1. monoclinic AuPtCa<sub>2</sub> (P2<sub>1</sub>/m, #11), (110)-oriented surface, 10.2 Å film: PET-MAD-S 1.6 (machine-learned potential) surface energy σ 1.03 J m⁻²
2. monoclinic Al<sub>2</sub>In<sub>3</sub>P<sub>4</sub>As (C2, #5), (100)-oriented surface, 18.2 Å film: HSE06 calculated smallest direct gap 1.426 eV
3. orthorhombic AuScO<sub>3</sub> (Cmmm, #65), Co<sub>Au</sub> defect (site 2 of 2), 1 in 6: LC-ωPBE calculated largest energy gap near the Fermi level 7.984 eV, calculated energy gap between occupied and unoccupied states 7.984 eV, net spin magnetic moment per cell 2 μ_B, largest atomic spin magnetic moment 1.776 μ_B
4. tetragonal Ni<sub>5</sub>Pt<sub>2</sub>Fe<sub>3</sub> (P4/mmm, #123), (110)-oriented surface, 7.3 Å film: r²SCAN net magnetization 1.37 μ_B/atom
5. cubic SnFeMnTa (F-43m, #216): PBEsol+DMFT max. long-lived d moment (PM state) 0.158 μ_B, maximum short-time (τ = 0) d-shell moment 1.820 μ_B
6. rhombohedral AuBa<sub>2</sub>P (R3m, #160): PBEsol average electron effective mass 0.39 m0
7. tetragonal W<sub>2</sub>Ta (I4/mmm, #139), neutral V<sub>W</sub> defect, 27-atom cell: HSE06 DOS within ~0.4 eV of E<sub>F</sub> 0.399 states/eV per atom
8. tetragonal Zn<sub>2</sub>NiSc<sub>3</sub> (P4/mmm, #123): MACE-MPA-0 (machine-learned potential) frequency of the lowest Γ-point optical mode (negative values denote imaginary frequencies) 89.83 cm⁻¹
9. monoclinic ordered Ge<sub>0.25</sub>Si<sub>0.75</sub> (Pm, #6): r²SCAN calculated largest energy gap near the Fermi level 0.413 eV, calculated energy gap between occupied and unoccupied states 0.413 eV
10. zinc-blende GaAs (F-43m), Sb substituting for Ga, 1 in 16: r²SCAN ΔE<sub>sub</sub> 2.79 eV
11. monoclinic ordered Mg<sub>0.5</sub>Hg<sub>0.5</sub>S (Cm, #8), (010)-oriented surface, 10.3 Å film: PBEsol+D3 E<sub>vac</sub> − E<sub>CBM</sub> 4.39 eV
12. monoclinic SnPd<sub>5</sub> (C2/m, #12), (110)-oriented surface, 10.8 Å film: MS1 (remark: doubtful: it includes the strain energy of another functional's geometry) surface energy σ 1.59 J m⁻²
13. tetragonal AlY<sub>2</sub>Mg (P4/mmm, #123): HSE03 DOS within ~0.4 eV of E<sub>F</sub> 0.601 states/eV per atom
14. rhombohedral NiFe<sub>7</sub> (R-3m, #166), neutral V<sub>Fe</sub> defect (site 3 of 4), 32-atom cell: optPBE-vdW DOS within ~0.4 eV of E<sub>F</sub> 1.040 states/eV per atom, near-E<sub>F</sub> spin polarization -20.23 %, net spin magnetic moment per cell 70.08 μ_B, largest atomic spin magnetic moment 2.616 μ_B
15. trigonal PtRhRu<sub>3</sub> (P3m1, #156), Pd<sub>Rh</sub> defect (next to 6 Rh and 6 Ru), 16.7% Pd: rMS-RPBEl DOS within ~0.4 eV of E<sub>F</sub> 1.067 states/eV per atom
16. tetragonal ordered In<sub>0.2</sub>Al<sub>0.8</sub>Sb (I-4, #82): PBEsol hole effective mass (harmonic mean over directions) 0.149 m0, Hill shear modulus 27.23 GPa, modulus of elasticity (Hill average) 69.46 GPa, elastic stiffness c11 82.33 GPa, elastic stiffness c12 33.14 GPa